First-principles data

atomic oxygen on the W(110) surface following a 100 L O2 exposure at 300 K; kinetic Monte Carlo on r²SCAN (our DFT code); O coverage: 0.77 ML
oxygen on Rh(111), after 10 L of O2 at 450 K; kinetic Monte Carlo on BEEF-vdW (VASP); O coverage: 0.42 ML
oxygen on a monolayer of Ru on Pt(111), after 8 L of O2 at 350 K; kinetic Monte Carlo on BEEF-vdW (VASP); O coverage: 0.63 ML
oxygen on Ru(0001), after 3 L of O2 at 300 K; kinetic Monte Carlo on the mean of r²SCAN and BEEF-vdW; O coverage: 0.34 ML
oxygen adlayer formed by 1000 langmuirs of O2 at 250 K on Pt(111) strained by +2%; kinetic Monte Carlo on PET-MAD (a learned potential); O coverage: 0.79 ML
oxygen on Zr(0001), after 30 L of O2 at 400 K; kinetic Monte Carlo on BEEF-vdW (VASP); O coverage: 0.97 ML